Simulation summary

Q: What does DFT (r2SCAN) give for D022 titanium trialuminide (+1.5% biaxial strain in the (001) plane)?
A: The basal-plane resistivity scaling figure of merit (ρ_0λ) is 14.09 10⁻¹⁶ Ω m², the c-axis resistivity scaling figure of merit (ρ_0λ) is 14.61 10⁻¹⁶ Ω m², the strain energy per atom is 6.075 meV/atom and the avg. in-plane stress (+ = tension) is 3.945 GPa.

Q: What does DFT (PBEsol) give for hcp zirconium (at 4 GPa)?
A: The basal-plane resistivity scaling figure of merit (ρ_0λ) is 13.65 10⁻¹⁶ Ω m² and the c-axis resistivity scaling figure of merit (ρ_0λ) is 8.863 10⁻¹⁶ Ω m².

Q: What does DFT (r2SCAN) give for TaVC in P3m1?
A: The basal-plane resistivity scaling figure of merit (ρ_0λ) is 24.33 10⁻¹⁶ Ω m² and the c-axis resistivity scaling figure of merit (ρ_0λ) is 20.79 10⁻¹⁶ Ω m².

Task: estimate the DFT (PBEsol) result for diplatinum silicide (Pt2Si) in I4/mmm (-1.5% biaxial strain in the (001) plane).
Answer: basal-plane resistivity scaling figure of merit (ρ_0λ) 15.96 10⁻¹⁶ Ω m², c-axis resistivity scaling figure of merit (ρ_0λ) 6.435 10⁻¹⁶ Ω m², strain energy per atom 8.299 meV/atom and avg. in-plane stress (+ = tension) -5.761 GPa

Q: What does DFT (PBEsol) give for TaRuN in P4/nmm?
A: The basal-plane resistivity scaling figure of merit (ρ_0λ) is 6.659 10⁻¹⁶ Ω m², the c-axis resistivity scaling figure of merit (ρ_0λ) is 25.00 10⁻¹⁶ Ω m², the VRH Poisson's ratio is 0.274, the v_L (polycrystal) is 6.271 km/s, the polycrystalline transverse sound velocity is 3.497 km/s and the Debye temperature from elastic constants is 509.6 K.

Task: estimate the DFT (PBEsol) result for NiZn3 in P4/mmm.
Answer: basal-plane resistivity scaling figure of merit (ρ_0λ) 8.377 10⁻¹⁶ Ω m² and c-axis resistivity scaling figure of merit (ρ_0λ) 8.054 10⁻¹⁶ Ω m²

Q: What does DFT (r2SCAN) give for aluminium (Al) in Fm-3m (+1.5% biaxial strain in the (001) plane, other dimensions held)?
A: The basal-plane resistivity scaling figure of merit (ρ_0λ) is 5.223 10⁻¹⁶ Ω m² and the c-axis resistivity scaling figure of merit (ρ_0λ) is 5.505 10⁻¹⁶ Ω m².

Task: estimate the DFT (PBEsol) result for AgCu2Sb in P-6m2.
Answer: basal-plane resistivity scaling figure of merit (ρ_0λ) 8.211 10⁻¹⁶ Ω m² and c-axis resistivity scaling figure of merit (ρ_0λ) 7.417 10⁻¹⁶ Ω m²

Task: estimate the DFT (PBEsol) result for Ti2VCN2 in I4/mmm.
Answer: basal-plane resistivity scaling figure of merit (ρ_0λ) 6.233 10⁻¹⁶ Ω m², c-axis resistivity scaling figure of merit (ρ_0λ) 27.20 10⁻¹⁶ Ω m², VRH Poisson's ratio 0.226, v_L (polycrystal) 10.07 km/s, polycrystalline transverse sound velocity 5.994 km/s and Debye temperature from elastic constants 945.0 K

Task: estimate the DFT (PBEsol) result for dibarium nitride (Ba2N) in R-3m (-1.2% biaxial strain in the (0001) plane).
Answer: basal-plane resistivity scaling figure of merit (ρ_0λ) 19.93 10⁻¹⁶ Ω m², c-axis resistivity scaling figure of merit (ρ_0λ) 92.62 10⁻¹⁶ Ω m², strain energy per atom 1.695 meV/atom and avg. in-plane stress (+ = tension) -0.758 GPa

Q: What does DFT (r2SCAN) give for fluorite-type CoSi2 in Fm-3m (-2% uniaxial strain along [001])?
A: The basal-plane resistivity scaling figure of merit (ρ_0λ) is 9.106 10⁻¹⁶ Ω m², the c-axis resistivity scaling figure of merit (ρ_0λ) is 9.663 10⁻¹⁶ Ω m², the strain energy per atom is 2.352 meV/atom and the uniaxial normal stress (compression negative) is -3.080 GPa.

Task: estimate the DFT (PBEsol) result for TiGa3 in P4/mmm (on the lattice of TiAl3).
Answer: basal-plane resistivity scaling figure of merit (ρ_0λ) 9.678 10⁻¹⁶ Ω m² and c-axis resistivity scaling figure of merit (ρ_0λ) 10.90 10⁻¹⁶ Ω m²